- hydroxylated hexagonal La2O3(0001), with 10.0 OH per nm², band of the O-H stretch of hydrogen-bonded OH bonded to Hf and two La (one mode per cell) at the reacting site after the step O-H* + HfCl4 → O-HfCl3* + HCl, 1.2 nm² cell: rev-vdW-DF2 (remark: not checked against measurements; one of several forms of this termination; the product may have lower forms) integrated IR absorption intensity per cell, polarised along the surface normal 0.3 km/mol
- gas-phase NbH3Cl2 + SiH4 ligand-exchange product complex before dissociation into NbH4Cl and SiH3Cl, calculated as a singlet: ωB97M-V//ωB97X-D3(BJ) (remark: not checked against measurements) ΔH(298 K) relative to separated reactants 50.0 kJ mol⁻¹
- hydroxylated monoclinic HfO2(-111), with 2.3 terminal OH, 2.3 bridging OH and 2.3 H2O per nm², surface O atom (bonded to 2 H and Hf; donating an H bond to O; 0.2 Å below the adsorbate-free surface's top heavy atom) beside intact adsorbed HfCl4, coverage 0.76 per nm²: PBEsol ΔSCF on r2SCAN+rVV10 geometries (remark: its lab check passed, but had no case like this; a bond of the surface opens) BE(O 1s) relative to E_vac of the surface prior to adsorption (single-line experimental calibration) 538.63 eV, O 1s chemical shift referenced to the substrate's own O 1s line 3.74 eV
- gaseous Fe(acac)3, name: tris(acetylacetonato)iron: binary-encounter-Bethe (BEB) theory on G0W0 levels//ωB97X-D3(BJ) (remark: not checked against measurements) total electron-impact ionization cross section at 70 eV 51.8 Å², total electron-impact ionization cross section at 100 eV 51.4 Å², total electron-impact ionization cross section at 200 eV 42.3 Å², total electron-impact ionization cross section at 500 eV 25.6 Å², total electron-impact ionization cross section at 1000 eV 15.7 Å²